Simulation summary

At the r²SCAN+rVV10 level, tetragonal MoO$_2$(001)/CaHBr(001), lattice match 2 shows a shortest distance across of 3.15 Å and an interface dipole of 0.387 eV.
At the r²SCAN+rVV10 with HSE06 band edges level, Mo(110) on SrN$_2$O$_6$(110) (remark: this method failed a lab check: a barrier's change between two metals on one substrate) shows an electron barrier of 0.624 eV and a hole barrier of 5.16 eV.
At the a dielectric-dependent hybrid + SOC level, β-Ga0.75Al1.25O3/β-Ga0.5Al1.5O3, (001) orientation, at the in-plane lattice constant of β-Ga0.5Al1.5O3 (remark: this method failed a lab check: barrier for holes) shows a hole barrier from the first layer into the second of 0.0916 eV.
According to r²SCAN+rVV10, P-4m2 CdZnTe2(112) [zincblende (110)] on I41/amd ZrSiO4(110) has a work of separation of 0.433 J/m², a shortest distance across of 2.06 Å and an interface dipole of -0.0230 eV.
According to r²SCAN+rVV10, WSi$_2$(110)/ScRh$_3$(100) has a work of separation of 5.10 J/m², a shortest distance across of 2.26 Å and a contact potential of -0.632 eV.
According to r²SCAN+rVV10 with HSE06 band edges, Sr$_3$Sn$_2$O$_7$(100) deposited on ZnSe(100) has a valence offset (film less substrate) of -1.84 eV and a conduction offset (film less substrate) of -0.0510 eV.
According to r2SCAN meta-GGA, CaBe2Ge2-type GdIr$_2$Si$_2$ has a volume of 16.7 Å³/atom.
According to r²SCAN+rVV10 with HSE06 band edges, CoGa(110) on Ag$_2$O(110) (remark: this method failed a lab check: a barrier's change between two metals on one substrate) has an electron barrier of 0.477 eV and a hole barrier of 0.554 eV.
According to r²SCAN+rVV10 with HSE06 band edges, R32 Ni3S2(01-12) on C2/c ZrMo2O8(001) (remark: this method failed a lab check: a barrier's change between two metals on one substrate) has an electron barrier of 0.765 eV and a hole barrier of 3.56 eV.
According to r²SCAN+rVV10, Cr(110) on Sc2O3(110) (bixbyite structure) (remark: this method failed a lab check: a work of adhesion's change between two substrates) has a work of separation of 1.70 J/m², a work of adhesion (at most twice the metal's surface energy) of 1.70 J/m² and a contact angle of 117 degrees.
According to r²SCAN+rVV10, TaRu(110)/fcc Co(111) has a work of separation of 4.91 J/m², a shortest distance across of 2.44 Å and a contact potential of -0.453 eV.
According to r²SCAN+rVV10, Cr(110) on ZnWO4(010) (wolframite structure) has a spacing of 1.27 Å.
According to r²SCAN+rVV10 with HSE06 band edges, AgLaOS(001) deposited on MgCN$_2$(01$\bar{1}$2) has a valence offset (film less substrate) of 1.08 eV and a conduction offset (film less substrate) of -1.55 eV.
At the r²SCAN+rVV10 level, Mo$_2$C(101)/PdCoO$_2$(01$\bar{1}$2) shows a work of separation of 3.03 J/m², a shortest distance across of 2.02 Å and a contact potential of -0.934 eV.
At the r2SCAN meta-GGA level, amorphous Mg0.7Be0.3O1 on GaN (remark: a learned potential made the glass) shows an insulator density of 2.77 g/cm³ and an insulator's optical permittivity of 2.80.
At the r²SCAN+rVV10 with HSE06 band edges level, NdHg(100) on CaMnO$_3$(010) (remark: this method failed a lab check: a barrier's change between two metals on one substrate; 4f levels left out) shows an electron barrier of -0.442 eV and a hole barrier of 2.35 eV.